Task: estimate the r²SCAN+D4 result for Sb2AsS2 (C2/m).
Answer: holes' least distance to the next band, among the states near their edge 0.53 eV, hole mass in the lightest direction 0.22 mₑ, hole mass in the heaviest direction 0.81 mₑ, holes' distance to the next band at their edge 0.62 eV, ratio of the heaviest to the lightest electron mass within the layers 1.1 and electron mass in the lightest direction within the layers 0.88 mₑ

Task: estimate the r²SCAN+D4 result for AgI (R3m).
Answer: holes' least distance to the next band, among the states near their edge 0.00 eV, hole mass in the lightest direction 0.64 mₑ, holes' distance to the next band at their edge 0.00 eV and mean electron mass within the layers 0.27 mₑ

Q: What does r²SCAN+D4 give for AgCuI2 (P-4m2)?
A: The holes' least distance to the next band, among the states near their edge is 0.00 eV, the hole mass in the lightest direction is 1.10 mₑ, the hole mass in the heaviest direction is 1.79 mₑ, the holes' distance to the next band at their edge is 0.00 eV, the greatest mass of either carrier in any direction is 1.79 mₑ and the greater of the two carriers' density-of-states masses is 2.22 mₑ.

In the lab, GaP (F-43m) shows a hole mass of 0.5 m_e (zincblende, 300 K).
Q: What does r²SCAN+D4 give for GaP?
A: The holes' least distance to the next band, among the states near their edge is 0.00 eV, the hole mass in the lightest direction is 0.40 mₑ, the hole mass in the heaviest direction is 0.40 mₑ, the holes' distance to the next band at their edge is 0.00 eV, the distance from the electrons' edge to the other spin's is 0.00 eV and the distance from the holes' edge to the other spin's is 0.00 eV.

Q: What does r²SCAN+U give for InCrO3 (R3c)?
A: The holes' least distance to the next band, among the states near their edge is 0.00 eV, the hole mass in the lightest direction is 2.25 mₑ, the hole mass in the heaviest direction is 4.49 mₑ and the holes' distance to the next band at their edge is 0.15 eV.

Task: estimate the r²SCAN+U result for Cr2O3 (Ia-3).
Answer: holes' least distance to the next band, among the states near their edge 0.00 eV, hole mass in the lightest direction 6.20 mₑ, hole mass in the heaviest direction 6.20 mₑ, holes' distance to the next band at their edge 0.05 eV, distance from the electrons' edge to the other spin's 0.54 eV and distance from the holes' edge to the other spin's 2.06 eV

Task: estimate the r²SCAN+U result for MgAlCrO4 spinel (Imma).
Answer: holes' least distance to the next band, among the states near their edge 0.00 eV, hole mass in the lightest direction 1.82 mₑ, holes' distance to the next band at their edge 0.00 eV, distance from the electrons' edge to the other spin's 0.00 eV and distance from the holes' edge to the other spin's 0.00 eV

Q: What does r²SCAN+U+rVV10 give for cubic perovskite TlMnCl3 (Pm-3m)?
A: The holes' least distance to the next band, among the states near their edge is 0.00 eV, the hole mass in the lightest direction is 2.79 mₑ, the hole mass in the heaviest direction is 2.79 mₑ and the holes' distance to the next band at their edge is 0.00 eV.

Task: estimate the r²SCAN+D4 result for cooperite (PtS).
Answer: holes' least distance to the next band, among the states near their edge 0.00 eV, hole mass in the lightest direction 0.60 mₑ, hole mass in the heaviest direction 2.76 mₑ, holes' distance to the next band at their edge 0.00 eV and limited density-of-states mass of the electrons 1.15 mₑ

Task: estimate the r²SCAN+D4 result for GeBr2 (R-3m).
Answer: holes' least distance to the next band, among the states near their edge 1.23 eV, hole mass in the lightest direction 1.35 mₑ, hole mass in the heaviest direction 1.41 mₑ, holes' distance to the next band at their edge 1.49 eV and mean electron mass within the layers 0.30 mₑ

Task: estimate the r²SCAN+D4 result for HfSeS2 (P21/m).
Answer: holes' least distance to the next band, among the states near their edge 0.13 eV, hole mass in the lightest direction 0.27 mₑ, hole mass in the heaviest direction 2.93 mₑ, holes' distance to the next band at their edge 0.28 eV and mean electron mass within the layers 0.25 mₑ

Q: What does r²SCAN+D4 give for WMo2Se6 (P3m1)?
A: The holes' least distance to the next band, among the states near their edge is 0.09 eV, the hole mass in the lightest direction is 0.87 mₑ, the hole mass in the heaviest direction is 2.01 mₑ, the holes' distance to the next band at their edge is 0.39 eV and the mean hole mass within the layers is 0.87 mₑ.